First-principles data

When Sc5MnCu4 in P4/mmm is calculated with DFT-r2SCAN, the ρλ product along the least favorable axis is 45.3 ×10⁻¹⁶ Ω m².
When TiTaTe4 in P-3m1 is calculated with r²SCAN+rVV10, the ρλ product along the least favorable axis is 95.9 ×10⁻¹⁶ Ω m².
When CuAsS in R-3m is calculated with r²SCAN+rVV10, the ρλ product along the least favorable axis is 24.1 ×10⁻¹⁶ Ω m².
We ran DFT-r2SCAN on Pd12InSn3 in P4/mmm and found that its ρλ product along the least favorable axis is 23.3 ×10⁻¹⁶ Ω m².
We ran DFT-r2SCAN on Ca2Ru2Si2C in C2/m and found that its ρλ product along the least favorable axis is 56.9 ×10⁻¹⁶ Ω m².
We ran DFT-r2SCAN on La4Rh2Cu in Cm and found that its ρλ product along the least favorable axis is 29.3 ×10⁻¹⁶ Ω m².
When CoRh3Pt12 in P4/mmm is calculated with DFT-r2SCAN, the ρλ product along the least favorable axis is 9.24 ×10⁻¹⁶ Ω m² and the current spin polarisation P is -1 %.
We ran DFT-r2SCAN on Ag5AuSn in C2/c and found that its ρλ product along the least favorable axis is 17.4 ×10⁻¹⁶ Ω m².
We ran DFT-r2SCAN on TaReSi in P-62m and found that its ρλ product along the least favorable axis is 21.1 ×10⁻¹⁶ Ω m².
When Sr2Ir3PdGa4 in P-4m2 is calculated with DFT-r2SCAN, the ρλ product along the least favorable axis is 29.1 ×10⁻¹⁶ Ω m².
We ran DFT-r2SCAN on Sr2Zn5Si in Cmcm and found that its ρλ product along the least favorable axis is 26.7 ×10⁻¹⁶ Ω m² and its current spin polarisation P is 2 %.
When YIr6Ge4 in P-6m2 is calculated with DFT-r2SCAN, the ρλ product along the least favorable axis is 33.0 ×10⁻¹⁶ Ω m².
When KAuSn3 in I4mm is calculated with DFT-r2SCAN, the ρλ product along the least favorable axis is 35.4 ×10⁻¹⁶ Ω m².
When ZnZr4N2S in P-6m2 is calculated with DFT-r2SCAN, the ρλ product along the least favorable axis is 31.7 ×10⁻¹⁶ Ω m².
When Cu6AuZn5 in Immm is calculated with DFT-r2SCAN, the ρλ product along the least favorable axis is 10.4 ×10⁻¹⁶ Ω m².
We ran DFT-r2SCAN on Hf4C2Se in R-3m and found that its ρλ product along the least favorable axis is 157 ×10⁻¹⁶ Ω m² and its current spin polarisation P is 28 %.
We ran DFT-r2SCAN on Pt2NiGe in I4/mcm and found that its ρλ product along the least favorable axis is 86.2 ×10⁻¹⁶ Ω m².
When Sc2Ta4Zn3C3 in C2/c is calculated with DFT-r2SCAN, the ρλ product along the least favorable axis is 31.9 ×10⁻¹⁶ Ω m².
We ran DFT-r2SCAN on ScNiAl4 in Cmcm and found that its ρλ product along the least favorable axis is 39.7 ×10⁻¹⁶ Ω m².
We ran DFT-r2SCAN on Dy2Rh3Si5 in Ibam and found that its ρλ product along the least favorable axis is 34.4 ×10⁻¹⁶ Ω m².
When SmNiGa2 in Cmmm is calculated with DFT-r2SCAN, the ρλ product along the least favorable axis is 45.8 ×10⁻¹⁶ Ω m².
We ran DFT-r2SCAN on SrSn2Ge2 in P-3m1 and found that its ρλ product along the least favorable axis is 129 ×10⁻¹⁶ Ω m².
When Ta5Nb2Co6 in R-3m is calculated with DFT-r2SCAN, the ρλ product along the least favorable axis is 31.5 ×10⁻¹⁶ Ω m².
When ScZr9O20 in P1 is calculated with DFT-r2SCAN, the ρλ product along the least favorable axis is 229 ×10⁻¹⁶ Ω m² and the current spin polarisation P is -95 %.
We ran DFT-r2SCAN on Lu2ReB6 in Pbam and found that its ρλ product along the least favorable axis is 84.3 ×10⁻¹⁶ Ω m².
When Sr2PdZn6 in P-3m1 is calculated with DFT-r2SCAN, the ρλ product along the least favorable axis is 17.6 ×10⁻¹⁶ Ω m².
When La4PdGe in Pmmn is calculated with DFT-r2SCAN, the ρλ product along the least favorable axis is 29.3 ×10⁻¹⁶ Ω m².
We ran DFT-r2SCAN on Au4Zn3In in Pmma and found that its ρλ product along the least favorable axis is 11.9 ×10⁻¹⁶ Ω m².
We ran DFT-r2SCAN on La2Pd4Ga3Sb in P-4m2 and found that its ρλ product along the least favorable axis is 51.7 ×10⁻¹⁶ Ω m².
When K6SnF12 in R-3 is calculated with DFT-r2SCAN, the ρλ product along the least favorable axis is 225 ×10⁻¹⁶ Ω m² and the current spin polarisation P is -100 %.
When U2Mn12P7 in P-6 is calculated with DFT-r2SCAN, the ρλ product along the least favorable axis is 80.0 ×10⁻¹⁶ Ω m² and the current spin polarisation P is -21 %.
When MoPd2Zn in P4/mmm is calculated with DFT-r2SCAN, the ρλ product along the least favorable axis is 24.8 ×10⁻¹⁶ Ω m².